crystal & case & functional & remark & result \\
\hline
clean (100)-oriented TiN surface & F atom (bonded to N; one of 3 alike) of intact adsorbed NF3, surface coverage 0.86 nm⁻² & PBEsol ΔSCF on r2SCAN+rVV10 geometries & its lab check passed, but had no case like this; at best metastable, as a reacted form is lower & F 1s BE (vs. E$_{F}$, one-point calibration to experiment) 686.84 eV \\
NH$_{2}$/NH-terminated β-Si$_{3}$N$_{4}$(0001) with 6.0 NH$_{2}$ nm⁻² and 6.0 NH nm⁻² & F atom (bonded to Cl; accepting an H bond from N; one of 3 alike) of intact adsorbed ClF3, surface coverage 0.67 nm⁻² & PBEsol ΔSCF on r2SCAN+rVV10 geometries & its lab check passed, but had no case like this; at best metastable, as a reacted form is lower; less sure, as electrons probably drifted into a level that the hole pulls down & F 1s core-level binding energy (CLBE, from the surface's pre-adsorption vacuum level, aligned to one measured peak) 688.07 eV \\
hydroxylated α-Al2O3(0001), with 15.3 bridging OH per nm² & F atom (bonded to 2 Al of the surface) of reacted SnF4 (split into F3HOSn (with OH from the slab, on O) and F (on Al)), coverage 0.73 per nm² & PBEsol ΔSCF on r2SCAN+rVV10 geometries & its lab check passed, but had no case like this; other products may be lower & F 1s core-level binding energy (CLBE, from the surface's pre-adsorption vacuum level, aligned to one measured peak) 689.42 eV \\
O-precovered Ru(0001) (0.25 ML, hcp sites, 2×2) & F atom (in C4F5; bonded to C; F-C 1.39 Å; one of 3 alike) of reacted hexafluorobutadiene (split into F (on Ru) and C4F5 (on O and Ru)), surface coverage 0.99 nm⁻² & PBEsol ΔSCF on r2SCAN+rVV10 geometries & its lab check passed, but had no case like this; other products may be lower & F 1s BE (vs. E$_{F}$, one-point calibration to experiment) 685.30 eV \\